Calculated properties

| compound | system | functional | quadrupole coupling eQVzz/h of ⁶⁹Ga [MHz] | net spin on the atom (in its Voronoi cell) [electrons] |
|---|---|---|---|---|
| gallium mononitride | Ga-site Si complexed with a vacant Ga site (Si_Ga–Va_Ga), charge -1, spin 1/2, about C1 symmetry, nucleus: Ga with 4 N at 1.94 to 1.96 Å, 4.74 Å from the atom with the most spin | r²SCAN on HSE06 geometries | 3.01 | 0.003 |